Computed values

Q: What does DFT-r2SCAN give for Hf2BC (Amm2, No. 38)?
A: The volume is 12 Å3/atom.

Q: What does HSE12 give for YMnRuGe2 (F222, No. 22)?
A: The volume is 18 Å3/atom.

Task: estimate the PET-OMat-S (machine-learned potential) result for MgAgGaSe3 (Cm, No. 8).
Answer: volume 26 Å3/atom

Q: What does DFT (LDA) give for CuAg2C3N3S3 (Cm, No. 8)?
A: The volume is 19 Å3/atom.